Simulation summary

crystal	space group	case	method	result
Pb₄AlLi₃La₂	P4̄m2	-	hybrid DFT (HSE06)	average DOS within approximately ±0.2 eV of the Fermi level 0.096 states/eV per atom
Pt₃ReY₂Si₄	P4̄m2	-	SG4	average DOS within approximately ±0.2 eV of the Fermi level 0.375 states/eV per atom
Pd₂BaO₃	Cmmm	-	DFT (r2SCAN)	average DOS within approximately ±0.2 eV of the Fermi level 0.491 states/eV per atom
TaZrHfS₆	R3	-	DFT (r2SCAN)	average DOS within approximately ±0.2 eV of the Fermi level 0.393 states/eV per atom
HoTlSe2	R-3m	-	r2SCAN+SOC	average DOS within approximately ±0.2 eV of the Fermi level 0.625 states/eV per atom; maximum site-projected spin moment 3.741 μB; highest atom-resolved orbital moment m_L in absolute value 1.001 μB
GaMgB₄	P6/mmm	-	DFT (PBEsol)	average DOS within approximately ±0.2 eV of the Fermi level 0.159 states/eV per atom
SnLa₃N₂	I4/mmm	-	BEEF-vdW	average DOS within approximately ±0.2 eV of the Fermi level 0.581 states/eV per atom
In₅PSb₄	Cmmm	at 3 gigapascals	DFT (r2SCAN)	average DOS within approximately ±0.2 eV of the Fermi level 0.433 states/eV per atom